r2SCAN predicts that BaNi8P4 (I4/m) has an electrons per atom (filled shells, Ba 5p) of 6.0, a band centre from the Fermi level (filled shells, Ba 5p) of -13.60 eV, an electrons per atom (filled shells, Ni 3d) of 8.9, a band centre from the Fermi level (filled shells, Ni 3d) of -2.37 eV, an electrons per atom (filled shells, P 3p) of 4.0 and a band centre from the Fermi level (filled shells, P 3p) of -5.09 eV.

r²SCAN+rVV10 shifted to the HSE06 gap gives Na₂LiSnBr₆ (No. 146) a refractive index at long wavelengths of 1.98, an electronic permittivity of 3.93, a refractive index at 589 nm of 2.06, a birefringence at long wavelengths of 0.028, a birefringence at 589 nm of 0.086 and an onset of direct absorption at 1 per μm of 0.88 eV.

r2SCAN gives Zr₆BAs₂ (No. 189) a mean interband ε2 from 800 to 2500 nm of 32.

r2SCAN gives Mg₂ScCr₃Se₈ (No. 166) a volume of 22.7 Å³/atom.

r2SCAN predicts that ErAu₄ (No. 87) has a nearest neighbours (Au–Au) of 2.97 Å and a nearest neighbours (Er–Au) of 2.98 Å.

r2SCAN predicts that ordered TiGe₀.₇₅Si₀.₂₅ (No. 11) has a wavelength (dip in reflectance) of 390 nm and a reflectance (dip in reflectance) of 39 %.

r²SCAN+rVV10 gives InSbBr₄ (No. 15) an electrons per atom (filled shells, In 5s) of 2.0, a band centre from the valence band top (filled shells, In 5s) of -2.22 eV, an electrons per atom (filled shells, In 5p) of 0.8, an electrons per atom (filled shells, Sb 5s) of 1.9, a band centre from the valence band top (filled shells, Sb 5s) of -8.40 eV and an electrons per atom (filled shells, Sb 5p) of 2.3.

r2SCAN predicts that VMoIr2 (P4/mmm) has a resistivity times mean free path along worst axis of 7.14 ×10⁻¹⁶ Ω m².

r²SCAN+rVV10 predicts that MnPt₃Te₈ (No. 166) has a mean Bader charge (Mn) of 0.85 e, a mean Bader charge (Pt) of -0.41 e and a mean Bader charge (Te) of 0.05 e.

r²SCAN+U+rVV10 predicts that RbMnBr₂F (No. 123) has a distance to the next valence band of its spin of 0.06 eV.

r2SCAN predicts that Ti₆PdC₄ (No. 63) has a field gradient Vzz (Pd) of -11.6 ×10²¹ V/m², a field gradient's asymmetry (Pd) of 0.19, a quadrupole coupling size (Pd) of 185 MHz and a highest NQR line (Pd) of 55.0 MHz.

r2SCAN gives RhPtGe₂ (No. 31) a states at the Fermi level of 0.14 per eV per atom.